First-principles data

r²SCAN run on LaIrAs (I41md) finished: field gradient Vzz (La) = 2.38 ×10²¹ V/m², field gradient's asymmetry (La) = 0.60, quadrupole coupling size (La) = 11.9 MHz, highest NQR line (La) = 2.45 MHz, field gradient Vzz (As) = -1.98 ×10²¹ V/m², field gradient's asymmetry (As) = 0.04
r²SCAN run on MnGa (I41/amd) finished: interband ε2 (3 eV) = 11, interband ε2 (5 eV) = 14